Calculated properties

Formula	Symmetry	Theory	Result
TiTaPt2	P4/mmm	DFT-r2SCAN	magnitude of the spin contribution to the titanium magnetic moment in the presence of SOC 0.25 μ_B
TaFeIrGa	F-43m	DFT-r2SCAN	magnitude of the spin contribution to the iron magnetic moment in the presence of SOC 2.10 μ_B
CrLiGeTe$_3$	#11	r²SCAN+rVV10	magnitude of the spin contribution to the chromium magnetic moment in the presence of SOC 3.19 μ_B
KZn2PuCl8	R-3	r²SCAN+rVV10	magnitude of the spin contribution to the plutonium magnetic moment in the presence of SOC 4.56 μ_B; total spin moment (SOC included) 4.86 μB per formula unit
EuTlS$_2$	#166	r²SCAN+rVV10	magnitude of the spin contribution to the europium magnetic moment in the presence of SOC 6.34 μ_B
Cs2Cu2CrTe4	C2/m	r²SCAN+rVV10	magnitude of the spin contribution to the chromium magnetic moment in the presence of SOC 3.20 μ_B; total spin moment (SOC included) 2.92 μB per formula unit
MoTaO$_4$	#109	r²SCAN+U	magnitude of the spin contribution to the molybdenum magnetic moment in the presence of SOC 0.56 μ_B; total spin moment (SOC included) 1.00 μB per formula unit
SnMn$_6$CrN$_2$	#123	DFT-r2SCAN	magnitude of the spin contribution to the chromium magnetic moment in the presence of SOC 2.44 μ_B; total spin moment (SOC included) 4.57 μB per formula unit
CrPtCuO$_6$	#163	DFT-r2SCAN	magnitude of the spin contribution to the copper magnetic moment in the presence of SOC 0.86 μ_B; magnitude of the spin contribution to the platinum magnetic moment in the presence of SOC 0.23 μ_B; magnitude of the spin contribution to the chromium magnetic moment in the presence of SOC 1.46 μ_B; magnitude of the spin contribution to the oxygen magnetic moment in the presence of SOC 0.24 μ_B; total spin moment (SOC included) 0.93 μB per formula unit
Sr2CuWO6	I4/mmm	r²SCAN+U	magnitude of the spin contribution to the copper magnetic moment in the presence of SOC 0.74 μ_B
CmCu$_2$P$_2$	#164	DFT-r2SCAN	magnitude of the Cm spin magnetic moment with spin-orbit coupling 6.48 μ_B; total spin moment (SOC included) 6.52 μB per formula unit
Sr2BiRuO6	P21/c	DFT-r2SCAN	magnitude of the spin contribution to the ruthenium magnetic moment in the presence of SOC 1.60 μ_B